Calculated properties

At the r2SCAN level, Pu3Pd4 in #148 shows an electron occupation of the 6d subshell per plutonium atom of 2.2, a mean energy of the filled plutonium 6d states measured from the Fermi level of -2.64 eV, an electron occupation of the 5f subshell per plutonium atom of 5.3, a mean energy of the filled plutonium 5f states measured from the Fermi level of -1.10 eV, an electron occupation of the 4d subshell per palladium atom of 9.2 and a mean energy of the filled palladium 4d states measured from the Fermi level of -3.36 eV. According to r²SCAN+rVV10, RbNpTeSe in #160 has an electron occupation of the 4p subshell per rubidium atom of 6.0, a barycentre of the filled part of the Rb 4p band referenced to the valence band edge E_v of -11.95 eV, an electron occupation of the 6d subshell per neptunium atom of 1.9, an electron occupation of the 5f subshell per neptunium atom of 4.2, a barycentre of the filled part of the Np 5f band referenced to the valence band edge E_v of -0.74 eV and an electron occupation of the 5s subshell per tellurium atom of 1.7. At the r²SCAN+rVV10 level, Sn3Se4 in #12 shows an electron occupation of the 5s subshell per tin atom of 1.7, a mean energy of the filled tin 5s states measured from the Fermi level of -6.42 eV, an electron occupation of the 5p subshell per tin atom of 1.9, an electron occupation of the 4p subshell per selenium atom of 4.4 and a mean energy of the filled selenium 4p states measured from the Fermi level of -3.14 eV. At the r2SCAN level, Sr2HfZrAs4 in P2/m shows an electron occupation of the 5d subshell per hafnium atom of 2.7, an electron occupation of the 4d subshell per zirconium atom of 2.7, an electron occupation of the 4s subshell per arsenic atom of 1.6, a mean energy of the filled arsenic 4s states measured from the Fermi level of -10.48 eV, an electron occupation of the 4p subshell per arsenic atom of 4.3 and a mean energy of the filled arsenic 4p states measured from the Fermi level of -2.41 eV. At the r2SCAN level, LaPdGa in #62 shows an electron occupation of the 5d subshell per lanthanum atom of 2.1, a mean energy of the filled lanthanum 5d states measured from the Fermi level of -2.51 eV, an electron occupation of the 4f subshell per lanthanum atom of 0.2, a mean energy of the filled lanthanum 4f states measured from the Fermi level of -1.94 eV, an electron occupation of the 4d subshell per palladium atom of 9.2 and a mean energy of the filled palladium 4d states measured from the Fermi level of -3.54 eV. At the r²SCAN+U level, NaHgNpBr6 in #149 shows an electron occupation of the 5d subshell per mercury atom of 10, a barycentre of the filled part of the Hg 5d band referenced to the valence band edge E_v of -6.48 eV, an electron occupation of the 6d subshell per neptunium atom of 1.7, an electron occupation of the 5f subshell per neptunium atom of 4.2, a barycentre of the filled part of the Np 5f band referenced to the valence band edge E_v of -0.41 eV and an electron occupation of the 4p subshell per bromine atom of 5.5. At the r2SCAN level, VMn2CoIr2Ga2 in #115 shows an electron occupation of the 5d subshell per iridium atom of 8.1, a mean energy of the filled iridium 5d states measured from the Fermi level of -3.09 eV, an electron occupation of the 4s subshell per gallium atom of 1.2, a mean energy of the filled gallium 4s states measured from the Fermi level of -7.53 eV, an electron occupation of the 4p subshell per gallium atom of 2.6 and a mean energy of the filled gallium 4p states measured from the Fermi level of -3.85 eV. According to r²SCAN+U, BaYMn2O5 in P4/mmm has an electron occupation of the 2p subshell per oxygen atom of 5.1 and a mean energy of the filled oxygen 2p states measured from the Fermi level of -4.16 eV. According to r²SCAN+U, Na2Co(SeO4)2·2H2O in P-1 has an electron occupation of the 3d subshell per cobalt atom of 7.2, a barycentre of the filled part of the Co 3d band referenced to the valence band edge E_v of -2.07 eV, an electron occupation of the 1s subshell per hydrogen atom of 0.4, a barycentre of the filled part of the H 1s band referenced to the valence band edge E_v of -7.64 eV, an electron occupation of the 4p subshell per selenium atom of 1.4 and a barycentre of the filled part of the Se 4p band referenced to the valence band edge E_v of -5.90 eV. At the r2SCAN level, Na2In(CO3)(PO4) in #11 shows an electron occupation of the 5s subshell per indium atom of 0.5, a barycentre of the filled part of the In 5s band referenced to the valence band edge E_v of -6.33 eV, an electron occupation of the 5p subshell per indium atom of 0.8, a barycentre of the filled part of the In 5p band referenced to the valence band edge E_v of -4.97 eV, an electron occupation of the 2p subshell per carbon atom of 1.4 and a barycentre of the filled part of the C 2p band referenced to the valence band edge E_v of -5.56 eV. According to r2SCAN, SrZnIn3 in #107 has an electron occupation of the 3d subshell per zinc atom of 10, a mean energy of the filled zinc 3d states measured from the Fermi level of -7.65 eV, an electron occupation of the 5s subshell per indium atom of 1.3, a mean energy of the filled indium 5s states measured from the Fermi level of -5.59 eV, an electron occupation of the 5p subshell per indium atom of 2.5 and a mean energy of the filled indium 5p states measured from the Fermi level of -2.85 eV. At the r²SCAN+U level, Zn2FeIrO6 in P21/c shows an electron occupation of the 2p subshell per oxygen atom of 5.1 and a mean energy of the filled oxygen 2p states measured from the Fermi level of -4.21 eV. According to r²SCAN+rVV10, baylissite (K2Mg(CO3)2·4H2O) has an electron occupation of the 3p subshell per potassium atom of 6.0, a barycentre of the filled part of the K 3p band referenced to the valence band edge E_v of -11.42 eV, an electron occupation of the 1s subshell per hydrogen atom of 0.4, a barycentre of the filled part of the H 1s band referenced to the valence band edge E_v of -7.13 eV, an electron occupation of the 2p subshell per carbon atom of 1.4 and a barycentre of the filled part of the C 2p band referenced to the valence band edge E_v of -5.51 eV. According to r2SCAN, La8NiAu2 in #12 has an electron occupation of the 5d subshell per lanthanum atom of 2.3, a mean energy of the filled lanthanum 5d states measured from the Fermi level of -1.31 eV, an electron occupation of the 4f subshell per lanthanum atom of 0.1, a mean energy of the filled lanthanum 4f states measured from the Fermi level of -1.10 eV, an electron occupation of the 3d subshell per nickel atom of 8.8 and a mean energy of the filled nickel 3d states measured from the Fermi level of -1.77 eV. At the r2SCAN level, ScMg6Zn6 in #71 shows an electron occupation of the 3d subshell per scandium atom of 2.3, a mean energy of the filled scandium 3d states measured from the Fermi level of -1.21 eV, an electron occupation of the 3d subshell per zinc atom of 10 and a mean energy of the filled zinc 3d states measured from the Fermi level of -7.78 eV. At the r2SCAN level, La5CoAu2N in #36 shows an electron occupation of the 5d subshell per gold atom of 9.6, a mean energy of the filled gold 5d states measured from the Fermi level of -4.88 eV, an electron occupation of the 2p subshell per nitrogen atom of 3.8 and a mean energy of the filled nitrogen 2p states measured from the Fermi level of -3.18 eV.